Formula & Space group & System & Theory & Share of the lattice thermal conductivity that is tunnelling between modes at 300 K by the Boltzmann equation in a learned potential [%] & Share of the heat-carrying phonons' scattering that is by four-phonon collisions at 300 K by the Boltzmann equation in a learned potential [%] & Free path beyond which half of the heat is carried at 300 K by the Boltzmann equation in a learned potential [nm] & Lattice thermal conductivity along a at 300 K by the Boltzmann equation in a learned potential [W/(m K)] & Lattice thermal conductivity along b at 300 K by the Boltzmann equation in a learned potential [W/(m K)] & Lattice thermal conductivity along c at 300 K by the Boltzmann equation in a learned potential [W/(m K)] \\
\hline
Th$_4$N$_4$S$_3$ & Amm2, orthorhombic & temperature: 300 & Boltzmann equation in PET-MAD, on a structure that the potential relaxed and DFT didn't & 3.65 & 7.0 & 23.0 & 8.18 & 10.44 & 3.00 \\
Mg$_2$GeO$_4$ & Fd$\bar{3}$m, cubic & temperature: 300 & Boltzmann equation in PET-MAD, on a structure that the potential relaxed and DFT didn't & 2.24 & 2.0 & 91.4 & 32.22 & 32.22 & 32.22 \\